{"compound": "SrPbCuO3", "space_group": "C2/c, no. 15", "method": "AM05", "N(E) within ~0.4 eV of E_F [states/eV per atom]": 0.150}